Computed values

Ca3Ni3Al in Cmcm, No. 63 | r²SCAN | theoretical density: 3.82 g/cm3 | ΔE vs. competing phases: 41 meV per atom | cohesive energy: 3.63 eV atom⁻¹ | Fermi-level density of states: 0.51 per eV per atom